sinoite (Si2N2O), P incorporated on the Si sublattice, charge 0, spin 1/2, about C1 symmetry, nucleus: N with 2 Si at 1.71 Å and 1 P at 1.81 Å, 1.81 Å from the atom with the most spin
functional: HSE
remark: this charge is never the stable one
¹⁴N isotropic hyperfine coupling constant: 80.4 MHz
¹⁴N anisotropic hyperfine constant b (A∥ = a + 2b): 9.97 MHz
quadrupolar coupling constant C_Q for nitrogen-14: -2.54 MHz
nuclear quadrupole coupling asymmetry η: 0.57
atomic spin population (Voronoi partitioning): 0.209 electrons
local s-channel spin population (PAW-sphere projection): 0.027 electrons

beta-Si3N4, defect pair of the N vacancy and Al incorporated on the Si sublattice, charge +1, spin 1/2, on the N site with 3 Si at a mean 1.73 Å, about Cs symmetry, nucleus: N with 3 Si at 1.69 to 1.77 Å, 1.69 Å from the atom with the most spin
functional: PBEsol on HSE06 geometries
remark: this charge is never the stable one
¹⁴N isotropic hyperfine coupling constant: 13.5 MHz
¹⁴N anisotropic hyperfine constant b (A∥ = a + 2b): 2.30 MHz
quadrupolar coupling constant C_Q for nitrogen-14: -1.92 MHz
atomic spin population (Voronoi partitioning): 0.047 electrons

wurtzite AlN [P6_3mc], defect pair of the Al vacancy and O incorporated on the N sublattice, charge +1, spin 3/2, about Cs symmetry, nucleus: N with 4 Al at 1.89 Å, 2.87 Å from the atom with the most spin, mean of 2 alike
functional: r2SCAN on HSE06 geometries
remark: a state with opposed spins is lower; the ground state is unsure; in a test radical the isotropic part was over 25% off the all-electron value
¹⁴N isotropic hyperfine coupling constant: 1.66 MHz
¹⁴N anisotropic hyperfine constant b (A∥ = a + 2b): 0.97 MHz

wurtzite GaN [P63mc], Ga on N's site, charge 0, spin 1, about C3v symmetry, nucleus: N with 4 Ga at 1.92 to 1.97 Å, 3.39 Å from the atom with the most spin, mean of 3 alike
functional: r2SCAN on HSE06 geometries
remark: in a test radical the isotropic part was over 25% off the all-electron value
¹⁴N isotropic hyperfine coupling constant: 3.46 MHz
¹⁴N anisotropic hyperfine constant b (A∥ = a + 2b): 0.99 MHz